First-principles data

With WC, we obtain for Nb2Pt (space group P4/nmm) a formation energy of -0.39 eV/atom.
With HSE06, we obtain for Co2C (space group Pnnm) (+2.4% uniaxial strain along [100], other dimensions held) (remark: without LO-TO splitting) a highest zone-center phonon frequency of 649 cm-1.
With HSE06, we obtain for BiCuSeO (space group P4/nmm) a calculated smallest direct gap of 1.418 eV.
Calculations on FeNiCo2Ge8 (space group Immm, #71) with HSE06 yield a density of states within about 0.4 eV of the Fermi level of 0.258 states/eV per atom, a shear modulus (Hill average) of 52.56 GPa, a Young's modulus (Hill average) of 137.7 GPa, a highest zone-centre vibration of the computed cell of 378.8 cm⁻¹, a Poisson's ratio (Hill average) of 0.310 and a longitudinal speed of sound in a polycrystal of 5.282 km/s.